Simulation summary

With PBE, we obtain for Bi3La2Ba2 (I213) a mass density of 7.28 g/cm^3, an atomisation energy per atom of 3.77 eV atom⁻¹ and a DOS(EF) of 0.70 per eV per atom.
Calculations on Al11AcGeO17N2 (Cmc21) with r2SCAN yield a mass density of 4.94 g/cm^3 and an atomisation energy per atom of 6.31 eV atom⁻¹.
Calculations on CuNa2KO2 (I4mm) with r2SCAN+rVV10 yield a mass density of 3.03 g/cm^3, an E_compound − E_competing phases of 6 meV per atom and an atomisation energy per atom of 3.42 eV atom⁻¹.
With r2SCAN+rVV10, we obtain for Be2PoTe (I-42d) a mass density of 6.23 g/cm^3, an E_compound − E_competing phases of 2 meV per atom and an atomisation energy per atom of 3.47 eV atom⁻¹.